Computed values

antipolar orthorhombic (Pbca) HfO2 with Sc on 6.25% of the cation sites and H on 3.12% of the anion sites, stress-free, one quasi-random Hf30Sc2O62H2 cell
functional: r²SCAN+rVV10
effective number of nearest neighbors of Sc: 7.0
average bond length lav of Sc: 2.153 Å
effective number of nearest neighbors of Hf: 6.9
average bond length lav of Hf: 2.131 Å
effective number of nearest neighbors of O: 3.5
average bond length lav of O: 2.129 Å